First-principles data

compound	symmetry	method	remark	result
Ru5 Si4 Ta1	P4/mmm	optB88-vdW	doubtful	density of states within about 0.2 eV of the Fermi level 0.369 states/eV per atom
Mo1 P4 Ta2 Zr1	P3m1	HSE06	-	formation energy -1.06 eV/atom